Calculated properties

The reaction O-H* + WF6 → O-WF5* + HF (first ligand exchange) on α-quartz SiO2(0001) with 9.7 geminal silanols per nm² (1.44 nm² supercell) was studied in HSE06-D3(BJ)//r2SCAN+rVV10 with a ωB97M-V cluster correction (remark: not checked against measurements), where its initial-state adsorption energy ΔE_ads (negative if energetically favourable) equals -0.33 eV, its reaction energy after byproduct desorption, relative to the separated reactants equals 0.26 eV, its ΔE (separated reactants → adsorbed products, before desorption) equals 0.48 eV and its gaseous product desorption energy equals -0.23 eV.